Calculated properties

compound & functional & remark & result \\
\hline
Ga monomer on Cu(111) & PBEsol & the same calculation in r2SCAN+rVV10 missed its lab check on barriers & lowest-barrier direction's hop activation energy 0.053 eV \\
Mg monomer on Au(100) & RPBE & the same calculation in r2SCAN+rVV10 missed its lab check on barriers & lowest-barrier direction's hop activation energy 0.636 eV; E$_{a}$ (exchange mechanism, adatom with surface atom) 0.115 eV \\
one adsorbed O atom on the bare (100) surface of TiC & r2SCAN+rVV10 & this method missed its lab check on barriers & lowest-barrier direction's hop activation energy 1.448 eV \\
a single Al adatom on Mo(110) under 3% of biaxial compression & RPBE & not checked against measurements & lowest-barrier direction's hop activation energy 0.437 eV \\